Formula & Case & Method & Remark & Additional specific resistance due to the solute [fΩ m²] & Specific resistance (resistance × area) [fΩ m²] & Average electron reflection coefficient [%] & Landauer G/A [×10¹⁵ S/m²] \\
\hline
Cl at the Σ7(321)[$\bar{1}$11] symmetric tilt GB in bcc Mo & interstitial segregant, 2.69 atoms/nm² of boundary & PBEsol + Landauer transport & the same calculation in r2SCAN missed its lab check on pure metals' clean boundaries; may not be converged & 0.328 & 1.07 & 56.8 & 0.5323 \\
N dopant at a twin boundary on the (21$\bar{3}$1) plane of hcp ruthenium & interstitial segregant, 1.07 atoms/nm² of boundary & PBEsol + Landauer transport & the same calculation in r2SCAN missed its lab check on pure metals' clean boundaries; may not be converged & 0.041 & 0.808 & 55.0 & 0.6801 \\
grain-boundary Ti in fcc Cu (Σ13 symmetric tilt, plane (320), axis [001]) & replacing Cu, 4.34 solute atoms per nm² & LAK + Landauer transport & the same calculation in r2SCAN missed its lab check on pure metals' clean boundaries; may not be converged & 0.55 & 0.670 & 43.8 & 0.6535 \\